LAK on r2SCAN geometries predicts that a Ga atom (bonded to 4 O; 3.89 Å from the defect) at an O vacancy (charge +2; the missing O was bonded to 1 In and 2 Zn; nearest metals Zn at 2.0 Å, In at 2.2 Å, Zn at 2.4 Å, Ga at 2.7 Å and Ga at 2.7 Å) in amorphous InGaZnO4 (a-InGaZnO4) (remark: such values missed their lab check; a learned potential made the glass) has a ⁷¹Ga quadrupole coupling C_Q (eQV_zz/h) of 9.4 MHz.

r2SCAN+rVV10 predicts that the band of the Si-O stretch of O bonded to Hf and Si (mixed with the Hf-O stretch of O bonded to Hf and Si; one mode per cell) at the reacting site after the step O-HfCl3* + H2Se → O-HfCl2(SeH)* + HCl (earlier: HfCl4 binds at O-H and loses Cl as HCl) on α-cristobalite SiO2(101) with 4.9 single silanols per nm² (1.6 nm² cell) (remark: not checked against measurements; the product may have lower forms) has an infrared intensity per cell for polarization perpendicular to the surface of 320 km/mol.